Calculated properties

Task: estimate the HSEsol result for a sheet of monoclinic ScSbSTe₂ (Cm) (1 monolayer) (remark: doubtful).
Answer: CBM depth below vacuum 4.5 eV

Task: estimate the r2SCAN result for a (110)-oriented surface of zinc blende SiGe (F4̄3m) (9.9 Å layer with hydrogen surface passivation).
Answer: CBM depth below vacuum 3.3 eV

Q: What does LDA give for a sheet of SnGeS₂?
A: The CBM depth below vacuum is 4.1 eV.

Task: estimate the HSE06 result for a (010)-oriented surface of orthorhombic TiGeO₄ (Cmmm) (film 16.3 angstroms in thickness).
Answer: CBM depth below vacuum 6.1 eV

Q: What does HSE06@PBE give for a (110) film of KNaH2 (about 10 Å thick ({100} on the underlying cubic axes), with Ag for the outermost K)?
A: The CBM depth below vacuum is 2.6 eV.

Task: estimate the r2SCAN result for a sheet of molybdenum(IV) sulfide.
Answer: CBM depth below vacuum 4.4 eV

Q: What does rev-vdW-DF2 give for a sheet of rhombohedral SnSb₂Te₄ (R3̄m) (thickness of 2 layers)?
A: The CBM depth below vacuum is 4.5 eV.

Task: estimate the r2SCAN result for a (110)-oriented surface of cubic aluminium antimonide (F4̄3m) (film 19.6 angstroms in thickness).
Answer: CBM depth below vacuum 4.2 eV
Experiment gives it an electron affinity of 3.65 eV (single crystal, (110) face, photoelectric threshold minus gap).

Q: What does r2SCAN give for a sheet of In4Te2SeS?
A: The CBM depth below vacuum is 4.2 eV.

Task: estimate the PBE result for the (100) surface of In4AlP5 (Imm2) (8.3 Å film).
Answer: CBM depth below vacuum 3.9 eV

Task: estimate the r2SCAN result for a (110)-oriented surface of cubic MgCaGe (F4̄3m) (film 9.6 angstroms in thickness).
Answer: CBM depth below vacuum 2.7 eV

Task: estimate the LDA result for a (112̄0)-oriented surface of rhombohedral GaBP₂ (R3m) (film 5.2 angstroms in thickness).
Answer: CBM depth below vacuum 4.2 eV

Task: estimate the r2SCAN result for a (100)-oriented surface of tetragonal hafnium dioxide (film 8.9 angstroms in thickness).
Answer: CBM depth below vacuum 1.6 eV
In the lab, HfO2 (phase not stated) shows an electron affinity of 2.7 eV.

Q: What does r2SCAN give for a (010)-oriented surface of orthorhombic AlGaScN₃ (Imm2) (film 8.7 angstroms in thickness)?
A: The CBM depth below vacuum is 2.2 eV.

Q: What does PBEsol+D3(BJ) give for the (100) surface of GeSiO4 (C2/m) (13.1 Å film)?
A: The CBM depth below vacuum is 6.0 eV.

Task: estimate the AM05 result for a (112̄0)-oriented surface of rhombohedral indium gallium zinc oxide (R3m) (film 5.0 angstroms in thickness).
Answer: CBM depth below vacuum 4.4 eV